Calculated properties

When a Ga atom (bonded to 4 O; 3.12 Å from the defect) at an O vacancy holding one H (charge +1; as H on metal; the missing O was bonded to 1 In, 2 Ga and 1 Zn; nearest metals Ga at 1.8 Å, Zn at 2.1 Å, In at 2.3 Å, Ga at 2.3 Å and Ga at 3.4 Å) in InGaZnO4 in the amorphous state is calculated with LAK on r2SCAN geometries (remark: such values missed their lab check; a learned potential made the glass), the NQCC C_Q for Ga-71 is 18.5 MHz.